Computed values

formula	space group	system	theory	result
tetragonal Pd3Sr2Sb4	P-4m2, no. 115	in the unit cell of Sr2Ni3Sb4	HSE06	calculated bandgap energy 0.00 eV
triclinic C4H5N3O2	P1, no. 1	+2% axial strain in the [010] direction	HSE06+D3	d_max from C to its first coordination shell 1.412 Å; mean transverse normal strain -0.300 %
Co2Ni2AgAl5	P2/m	at 6 GPa	r2SCAN	d_max from Al to its first coordination shell 3.081 Å; ΔV/V_0 -3.307 %
Re5Al	Cmmm	-	AM05	volume per atom 14.4 Å3/atom
monoclinic Ni3HfSi4	Pm, no. 6	(010) biaxial strain, ε = -1.5%	PBEsol	calculated bandgap energy 0.00 eV
Ni4In	Imma	-	MACE-MPA-0 (machine-learned potential)	formation energy 0.00 eV per atom
orthorhombic C4H10N2O4	P212121, no. 19	-1.5% equibiaxial strain in (001), other strain components zero	HSE06+D3	electron effective mass 2.97 mₑ
tetragonal ordered Sr0.75Ca0.25S	P4/mmm, no. 123	-	PET-OMat-S+D3(BJ) (machine-learned potential)	elastic stiffness c44 27.06 GPa; Poisson's ratio (Hill) 0.223; longitudinal wave velocity of the polycrystalline aggregate 5.388 km/s; transverse sound velocity v_t of the polycrystalline aggregate 3.218 km/s; Debye temperature from elastic wave velocities 358.7 K